Computed values

orthorhombic InZn2Pd (No. 63)
functional: DFT (r2SCAN)
n(Pd 4d) per atom summed over filled states: 9.5
mean energy of the filled palladium 4d states measured from the Fermi level: -3.52 eV
n(Zn 3d) per atom summed over filled states: 10
mean energy of the filled zinc 3d states measured from the Fermi level: -7.45 eV
n(In 5s) per atom summed over filled states: 1.4
mean energy of the filled indium 5s states measured from the Fermi level: -5.67 eV

triclinic C22H34Co2N2O20 (No. 2)
functional: r2SCAN+rVV10
n(C 2p) per atom summed over filled states: 2.4
barycentre of the filled part of the C 2p band referenced to the valence band edge Ev: -6.20 eV
n(O 2p) per atom summed over filled states: 4.8
barycentre of the filled part of the O 2p band referenced to the valence band edge Ev: -5.07 eV

MgPdAgAu (F-43m)
functional: DFT (r2SCAN)
n(Pd 4d) per atom summed over filled states: 9.6
mean energy of the filled palladium 4d states measured from the Fermi level: -2.51 eV
n(Ag 4d) per atom summed over filled states: 9.9
mean energy of the filled silver 4d states measured from the Fermi level: -4.77 eV
n(Au 5d) per atom summed over filled states: 9.8
mean energy of the filled gold 5d states measured from the Fermi level: -4.76 eV

triclinic C10H32CuN2O14P4 (No. 2)
functional: r2SCAN+rVV10
n(N 2p) per atom summed over filled states: 3.9
barycentre of the filled part of the N 2p band referenced to the valence band edge Ev: -7.42 eV
n(H 1s) per atom summed over filled states: 0.6
barycentre of the filled part of the H 1s band referenced to the valence band edge Ev: -5.31 eV
n(Cu 3d) per atom summed over filled states: 9.2
barycentre of the filled part of the Cu 3d band referenced to the valence band edge Ev: -1.50 eV

ZnMnCr4Se8 (F-43m)
functional: DFT (r2SCAN)
n(Zn 3d) per atom summed over filled states: 10
barycentre of the filled part of the Zn 3d band referenced to the valence band edge Ev: -7.12 eV
n(Mn 3d) per atom summed over filled states: 5.3
barycentre of the filled part of the Mn 3d band referenced to the valence band edge Ev: -3.36 eV
n(Cr 3d) per atom summed over filled states: 4.7
barycentre of the filled part of the Cr 3d band referenced to the valence band edge Ev: -2.34 eV

monoclinic Mo2Ba4LiN7 (No. 13)
functional: DFT (r2SCAN)
n(Ba 5p) per atom summed over filled states: 5.9
barycentre of the filled part of the Ba 5p band referenced to the valence band edge Ev: -11.97 eV
n(Mo 4d) per atom summed over filled states: 4.1
barycentre of the filled part of the Mo 4d band referenced to the valence band edge Ev: -3.26 eV
n(N 2p) per atom summed over filled states: 4.3
barycentre of the filled part of the N 2p band referenced to the valence band edge Ev: -1.75 eV

orthorhombic EuNaSiO4 (No. 62)
functional: DFT (r2SCAN)
n(O 2p) per atom summed over filled states: 5.0
barycentre of the filled part of the O 2p band referenced to the valence band edge Ev: -2.46 eV

Ti5MnFe4 (P4/mmm)
functional: DFT (r2SCAN)
n(Ti 3d) per atom summed over filled states: 2.9
mean energy of the filled titanium 3d states measured from the Fermi level: -2.17 eV
n(Mn 3d) per atom summed over filled states: 6.0
mean energy of the filled manganese 3d states measured from the Fermi level: -1.61 eV
n(Fe 3d) per atom summed over filled states: 7.0
mean energy of the filled iron 3d states measured from the Fermi level: -1.87 eV

rhombohedral PtIr (No. 166)
functional: DFT (r2SCAN)
n(Ir 5d) per atom summed over filled states: 7.8
mean energy of the filled iridium 5d states measured from the Fermi level: -3.93 eV
n(Pt 5d) per atom summed over filled states: 8.9
mean energy of the filled platinum 5d states measured from the Fermi level: -3.71 eV

rhombohedral NiTeF6 (No. 148)
functional: r2SCAN+U
n(Ni 3d) per atom summed over filled states: 8.1
barycentre of the filled part of the Ni 3d band referenced to the valence band edge Ev: -2.59 eV
n(Te 5s) per atom summed over filled states: 1.8
barycentre of the filled part of the Te 5s band referenced to the valence band edge Ev: -8.07 eV
n(Te 5p) per atom summed over filled states: 1.3
barycentre of the filled part of the Te 5p band referenced to the valence band edge Ev: -6.37 eV

tetragonal Zn4TiHf3 (No. 123)
functional: DFT (r2SCAN)
n(Hf 5d) per atom summed over filled states: 3.6
mean energy of the filled hafnium 5d states measured from the Fermi level: -1.98 eV
n(Ti 3d) per atom summed over filled states: 3.2
mean energy of the filled titanium 3d states measured from the Fermi level: -1.43 eV
n(Zn 3d) per atom summed over filled states: 9.9
mean energy of the filled zinc 3d states measured from the Fermi level: -7.42 eV

orthorhombic PtTmGe (No. 62)
functional: DFT (r2SCAN)
n(Ge 4p) per atom summed over filled states: 3.0
mean energy of the filled germanium 4p states measured from the Fermi level: -3.51 eV

cubic BiAg4Sr (No. 216)
functional: DFT (r2SCAN)
n(Ag 4d) per atom summed over filled states: 9.9
mean energy of the filled silver 4d states measured from the Fermi level: -4.91 eV
n(Bi 6s) per atom summed over filled states: 1.9
mean energy of the filled bismuth 6s states measured from the Fermi level: -11.00 eV
n(Bi 6p) per atom summed over filled states: 4.1
mean energy of the filled bismuth 6p states measured from the Fermi level: -2.61 eV

Ba5Zn5Ga2 (C2/m)
functional: DFT (r2SCAN)
n(Ba 5p) per atom summed over filled states: 6.0
mean energy of the filled barium 5p states measured from the Fermi level: -14.11 eV
n(Zn 3d) per atom summed over filled states: 10
mean energy of the filled zinc 3d states measured from the Fermi level: -7.33 eV
n(Ga 4s) per atom summed over filled states: 1.7
mean energy of the filled gallium 4s states measured from the Fermi level: -5.87 eV

triclinic C2H2CuN3 (No. 2)
functional: r2SCAN+rVV10
n(Cu 3d) per atom summed over filled states: 9.7
barycentre of the filled part of the Cu 3d band referenced to the valence band edge Ev: -1.01 eV
n(C 2p) per atom summed over filled states: 2.2
barycentre of the filled part of the C 2p band referenced to the valence band edge Ev: -6.52 eV
n(N 2p) per atom summed over filled states: 3.3
barycentre of the filled part of the N 2p band referenced to the valence band edge Ev: -5.80 eV

tetragonal PtCoLa2N (No. 123)
functional: DFT (r2SCAN)
n(Pt 5d) per atom summed over filled states: 9.0
mean energy of the filled platinum 5d states measured from the Fermi level: -3.18 eV
n(N 2p) per atom summed over filled states: 4.1
mean energy of the filled nitrogen 2p states measured from the Fermi level: -4.15 eV